First-principles data

Within r2SCAN meta-GGA, scandium aluminum antimonide (Sc10Al3Sb3) (space group P-62m, hexagonal) is found to have a formation energy of -0.69 eV per atom. Within r2SCAN meta-GGA, ScMgHf2N (space group P4/mmm) is found to have a resistivity times mean free path along worst axis of 15.4 ×10⁻¹⁶ Ω m².